DFT results

## K3Ac2BiSe6 (#12)
HSE06 results
computed minimum vertical gap between the valence and conduction bands: 3.63 eV
computed electronic band gap Eg with SOC included: 2.76 eV
computed direct gap Eg,dir with spin-orbit coupling included: 2.81 eV

## KTiVBr6 (#15)
HSE06 results
computed minimum vertical gap between the valence and conduction bands: 2.21 eV

## CsLaNb2O7 (#123)
GW (G0W0@r2SCAN) results
computed minimum vertical gap between the valence and conduction bands: 3.69 eV
quasiparticle weight at the valence band maximum: 0.75
Z_CBM: 0.80
computed electronic band gap Eg with SOC included: 3.41 eV
computed direct gap Eg,dir with spin-orbit coupling included: 3.65 eV

## C17H16N2 (P-1)
HSE06 results
computed minimum vertical gap between the valence and conduction bands: 3.65 eV
computed electronic band gap Eg with SOC included: 3.58 eV

## PdAu2F8 (#14)
HSE06 results
computed minimum vertical gap between the valence and conduction bands: 3.39 eV

## (NH4)2B12H12 (Fm-3)
HSE06 results
computed minimum vertical gap between the valence and conduction bands: 7.06 eV
computed electronic band gap Eg with SOC included: 7.03 eV

## C19H11NO3 (#2)
HSE06 results
computed minimum vertical gap between the valence and conduction bands: 2.90 eV
computed electronic band gap Eg with SOC included: 2.83 eV

## YBiTe3 (#11)
HSE06 results
computed minimum vertical gap between the valence and conduction bands: 1.64 eV
computed electronic band gap Eg with SOC included: 0.47 eV
computed direct gap Eg,dir with spin-orbit coupling included: 0.77 eV

## LiCdSbF6 (#149)
r²SCAN results
computed minimum vertical gap between the valence and conduction bands: 3.97 eV
computed electronic band gap Eg with SOC included: 3.58 eV

## C18H12N6O4Zn (#5)
HSE06 results
computed minimum vertical gap between the valence and conduction bands: 4.39 eV
computed electronic band gap Eg with SOC included: 4.39 eV

## K3I2Br (Immm)
HSE06 results
computed minimum vertical gap between the valence and conduction bands: 5.01 eV
computed electronic band gap Eg with SOC included: 4.72 eV
computed direct gap Eg,dir with spin-orbit coupling included: 4.72 eV

## Mn2VF6 (P42/mnm)
HSE06 results
computed minimum vertical gap between the valence and conduction bands: 3.04 eV

## Cd4SeS3 (Pmn21)
HSE06 results
computed minimum vertical gap between the valence and conduction bands: 2.04 eV
computed electronic band gap Eg with SOC included: 2.00 eV

## Pb7Cl2F12 (#174)
GW (G0W0@r2SCAN) results
computed minimum vertical gap between the valence and conduction bands: 6.62 eV
quasiparticle weight at the valence band maximum: 0.79
Z_CBM: 0.84
computed electronic band gap Eg with SOC included: 6.15 eV
computed direct gap Eg,dir with spin-orbit coupling included: 6.18 eV

## Ca3AsN (Pm-3m)
HSE06 results
computed minimum vertical gap between the valence and conduction bands: 1.50 eV
computed electronic band gap Eg with SOC included: 1.46 eV

## FeOsTe4 (#10)
HSE06 results
computed minimum vertical gap between the valence and conduction bands: 1.41 eV
computed electronic band gap Eg with SOC included: 0.91 eV
computed direct gap Eg,dir with spin-orbit coupling included: 1.46 eV

## Cd4BeSe5 (#82)
GW (G0W0@r2SCAN) results
computed minimum vertical gap between the valence and conduction bands: 2.23 eV
quasiparticle weight at the valence band maximum: 0.78
Z_CBM: 0.81
computed electronic band gap Eg with SOC included: 2.12 eV
computed direct gap Eg,dir with spin-orbit coupling included: 2.12 eV

## PbC2O4·2H2O (Pnma)
HSE06 results
computed minimum vertical gap between the valence and conduction bands: 4.36 eV
computed electronic band gap Eg with SOC included: 4.25 eV
computed direct gap Eg,dir with spin-orbit coupling included: 4.31 eV

## K6H2Cl3F (C2/m)
HSE06 results
computed minimum vertical gap between the valence and conduction bands: 5.49 eV
computed electronic band gap Eg with SOC included: 5.29 eV

## LiTlBi2O6 (#146)
HSE06 results
computed minimum vertical gap between the valence and conduction bands: 1.96 eV
computed electronic band gap Eg with SOC included: 1.66 eV
computed direct gap Eg,dir with spin-orbit coupling included: 1.92 eV

## Fr3Co2F7 (#139)
HSE06 results
computed minimum vertical gap between the valence and conduction bands: 5.14 eV
computed electronic band gap Eg with SOC included: 5.12 eV

## CdZn2PBr3 (#6)
r2SCAN+rVV10 results
computed minimum vertical gap between the valence and conduction bands: 2.04 eV

## Ag2W2O7 (C2/m)
HSE06 results
computed minimum vertical gap between the valence and conduction bands: 3.38 eV
computed electronic band gap Eg with SOC included: 3.14 eV
computed direct gap Eg,dir with spin-orbit coupling included: 3.29 eV

## Ca2AgSbSe4 (P2/m)
HSE06 results
computed minimum vertical gap between the valence and conduction bands: 1.40 eV
computed electronic band gap Eg with SOC included: 1.24 eV
computed direct gap Eg,dir with spin-orbit coupling included: 1.26 eV